Cu4TiPbS4Se2 (Cm, #8) was studied in r²SCAN, where its mass per unit volume equals 5.302 g/cm³, its mean nearest-neighbour (NN) spacing equals 2.320 angstrom, its unit-cell edge length a equals 6.758 angstrom, its lattice constant b equals 11.62 angstrom, its c-axis lattice parameter equals 6.698 angstrom and its conventional-cell β equals 108.6 degrees.